Computed values

compound, symmetry, experiment, method, remark, thermal expansion coefficient along the c axis at 300 K [10⁻⁶/K]
cristobalite-type BPO4, I-4, "linear thermal expansion coefficient = 2.1 10⁻⁶/K (low-cristobalite type, along c, 298 to 1173 K, powder XRD)", PBEsol, doubtful, -2.408
hexagonal ScAgO2 (scandium silver oxide), "P6_3/mmc, no. 194", -, PBEsol, doubtful, -0.559
trigonal Al3NP2, "P3m1, no. 156", -, PBEsol, doubtful, -1.408
cadmoselite (cadmium(II) selenide), -, "linear thermal expansion coefficient = 2.9 10⁻⁶/K (hexagonal, along c)", PBEsol, doubtful, 2.669
2H-copper indium oxide, "P6_3/mmc, no. 194", -, PBEsol, doubtful, 2.173